Computed values

DFT-r2SCAN predicts that LiScMgPt (F-43m) has a scandium 3d density of states at the Fermi energy per eV per scandium atom of 1.74 and a platinum 5d density of states at the Fermi energy per eV per platinum atom of 0.19.
DFT-r2SCAN predicts that Tl2Pb2O3 (C2/c) has a mean atomic volume of 22.7 Å^3/atom.
DFT-r2SCAN predicts that ScZrCuZn (F-43m) has a magnetic moment at the Sc site of 0.25 μ_B, a magnetic moment at the Zr site of 0.35 μ_B and a magnetic moment at the Cu site of 0.08 μ_B.
r2SCAN+rVV10 predicts that TiTeSe₄ (C2/m) has a Ti-site V_zz of -0.86 ×10²¹ V/m², an asymmetry parameter η of the Ti EFG tensor of 0.81, a magnitude of the Ti quadrupole coupling constant of 5.13 MHz, a Ti NQR frequency ν_NQR (highest line) of 1.02 MHz, a Te-site V_zz of 7.26 ×10²¹ V/m² and an asymmetry parameter η of the Te EFG tensor of 0.08.
r2SCAN+U gives Na₂PuCl₅ (Cmcm) a magnitude of the spin contribution to the plutonium magnetic moment in the presence of SOC of 4.53 μ_B and a total spin magnetic moment with spin-orbit coupling of 4.85 μB per formula unit.
r2SCAN+U+rVV10 predicts that KMnVBr6 (C2/c) has a density of states effective mass for electrons of 5.3 mₑ, an effective DOS N_c (T = 300 K) of 3.1e+20 cm⁻³, a spacing of the two lowest conduction bands in the spin channel of the CBM of 0.00 eV, a separation between the spin-up and spin-down conduction band minima of 1.29 eV, a hole effective mass m_p* of 7.2 mₑ and a m*_DOS,h of 5.5 mₑ.
r2SCAN+U+rVV10 predicts that Tl₄CrI₆ (P4/mnc) has a Cr–I nearest-neighbor distance of 2.74 Å and a Tl–I nearest-neighbor distance of 3.43 Å.
r2SCAN shifted to the HSE06 gap gives Ba2CaPbF8 (I4/mmm) a threshold energy for direct absorption of 1 per micrometer of 6.85 eV, a calculated optical absorption onset relative to E_g of 0.69 eV, a threshold energy for direct absorption of 10 per micrometer of 6.85 eV, an α_dir(589 nm) of 0.00 per μm and a limiting efficiency of a 0.5-micrometre-thick solar cell based on the direct absorption spectrum of 0.0 %.
r2SCAN+rVV10 gives CsLiGaI₃ (P2₁/m) a magnitude of the Li quadrupole coupling constant of 0.040 MHz, a Li NQR frequency ν_NQR (highest line) of 0.021 MHz, a Ga-site V_zz of -0.97 ×10²¹ V/m², an asymmetry parameter η of the Ga EFG tensor of 0.51, a magnitude of the Ga quadrupole coupling constant of 4.02 MHz and a Ga NQR frequency ν_NQR (highest line) of 2.09 MHz.
DFT-r2SCAN predicts that BaAg₂Ga₆ (Immm) has a calculated bandgap energy of 0.00 eV.
r2SCAN+rVV10 predicts that ordered HgTe₀.₅S₀.₅ (R3m) has a bare plasma frequency ω_pl of 0.38 eV, a √⟨v_F²⟩ of 1.97 ×10⁵ m/s, a resistivity–mean free path product (ρλ) of 778 ×10⁻¹⁶ Ω m², a smallest intraband plasma frequency of 0.28 eV, a plasma frequency along the direction where it is highest of 0.42 eV and a resistivity–mean free path product along the best axis of 617 ×10⁻¹⁶ Ω m².
DFT-r2SCAN predicts that IrZn₄ (C2/c) has a calculated band gap including spin-orbit coupling of 0.00 eV.
DFT-r2SCAN predicts that Ba₄MgRe₂O₁₂ (R3m) has a r2SCAN band gap without spin-orbit coupling of 2.44 eV.
DFT-r2SCAN predicts that Au₂ZrGa (Fm-3m) has a mean atomic volume of 18.1 Å^3/atom.
DFT-r2SCAN gives CuCr₄TiSe₈ (F-43m) a logarithmic derivative of the magnetic moment with respect to volume of 0.46 and a bulk modulus of elasticity of 78.6 GPa.
DFT-r2SCAN predicts that CaScPd₂Al₄ (Amm2) has a magnitude of the Sc quadrupole coupling constant of 17.3 MHz and a Sc NQR frequency ν_NQR (highest line) of 3.36 MHz.
DFT-r2SCAN predicts that Sr₂Pt₄Ga₃P (P-4m2) has a mean atomic volume of 19.3 Å^3/atom.
r2SCAN+rVV10 gives Rb₂TeS₂ (Cmc2₁) a Te-site V_zz of -98.0 ×10²¹ V/m², an asymmetry parameter η of the Te EFG tensor of 0.28, a S-site V_zz of 21.0 ×10²¹ V/m², an asymmetry parameter η of the S EFG tensor of 0.04, a magnitude of the S quadrupole coupling constant of 35.3 MHz and a S NQR frequency ν_NQR (highest line) of 17.6 MHz.
r2SCAN+rVV10 predicts that RbCeAuSe₃ (Cmcm) has a mean Bader charge on rubidium atoms of 0.81 e, a mean Bader charge on cerium atoms of 1.83 e, a mean Bader charge on gold atoms of -0.16 e and a mean Bader charge on selenium atoms of -0.83 e.
DFT-r2SCAN predicts that Zr₅Si₂Te (I4/mcm) has a mean Bader charge on zirconium atoms of 1.06 e, a mean Bader charge on silicon atoms of -1.79 e and a mean Bader charge on tellurium atoms of -1.71 e.
DFT-r2SCAN predicts that ZrNb₃Ga₂C₂ (P3m1) has a ρλ product along the least favorable axis of 26.6 ×10⁻¹⁶ Ω m².
r2SCAN+rVV10 predicts that Ca₄CeTh₃As₈ (R-3m) has a mean Bader basin volume V_Bader of Ca of 14.4 Å³, a mean Bader basin volume V_Bader of Ce of 20.6 Å³, a mean Bader basin volume V_Bader of Th of 22.9 Å³ and a mean Bader basin volume V_Bader of As of 35.7 Å³.
r2SCAN+rVV10 gives BaCaAu₄Bi₂ (R-3m) an imaginary dielectric function ε_2 (interband only) at 3 eV of 10 and an imaginary dielectric function ε_2 (interband only) at 5 eV of 6.5.
DFT-r2SCAN predicts that Hf₂Cr₃Co (C2/m) has a stiffness coefficient c46 of 14.4 GPa.
r2SCAN+rVV10 gives Li2PbTcCl8 (P-1) a total magnetic moment per atom of 0.00 μB/atom.
r2SCAN+rVV10 predicts that RaBrF (P4/nmm) has a CBM effective mass of 0.46 mₑ.
DFT-r2SCAN gives K₇SrLu₂B₁₅O₃₀ (R32) an E(VB) − E(VB−1) of 0.00 eV.
r2SCAN+rVV10 predicts that Tb(NO₃)₃ (P2₁/c) has a stiffness coefficient c44 of 8.1 GPa, a stiffness coefficient c55 of 11.3 GPa, a stiffness coefficient c66 of 15.8 GPa, a stiffness coefficient c15 of -4.4 GPa, a stiffness coefficient c25 of -3.8 GPa and a stiffness coefficient c35 of -6.0 GPa.
r2SCAN+U+rVV10 predicts that SrFe3Cl12 (R3c) has a formation enthalpy of -1.21 eV per atom.
r2SCAN+rVV10 predicts that RbNaCeBr₆ (P-31c) has an E(VB) − E(VB−1) of 0.00 eV.
DFT-r2SCAN gives Ca₂PtZn₅ (Cmcm) a bulk modulus B of 67 GPa.
DFT-r2SCAN gives LiIO₂F₂ (Cmcm) a m_e* along a of 0.67 mₑ, an electron effective mass along [001] of 1.5 mₑ and a m_e*[010] of 28 mₑ.